Simulation summary

HSE06 run on Ta3W2Ru (space group Cmm2) finished: volume per atom = 16.4 Å^3/atom
TPSS run on CdScAsSe (space group R3m) finished: volume per atom = 29.0 Å^3/atom
HSE06 run on SrLaPt2P2 (space group P-3m1) finished: volume per atom = 21.5 Å^3/atom
vdW-DF3-opt1 run on BaScSb (space group P4/nmm) finished: volume per atom = 31.7 Å^3/atom
r2SCAN run on RuNi4Al5 (space group P4/mmm) finished: volume per atom = 12.1 Å^3/atom
r2SCAN run on BaNiSn3 (space group I4mm), biaxial ε∥ = +1%, (001) plane finished: volume per atom = 25.9 Å^3/atom
Hartree-Fock+SOC run on TaP (space group I41md), biaxial ε∥ = +1.6%, (001) plane finished: volume per atom = 16.7 Å^3/atom
SevenNet-0 (machine-learned potential) run on LaIrAl3 (space group I4mm) (remark: doubtful: it relaxed to a cell whose proportions differ from the given one's by over 8%) finished: volume per atom = 20.6 Å^3/atom